PET-MAD, by classical dynamics gives Ba4La4AlTi7O21N3 [P1] (temperature: 1600) a mean linear thermal expansion from 300 K to 1600 K in dynamics under a universal potential of 13.3 10⁻⁶/K.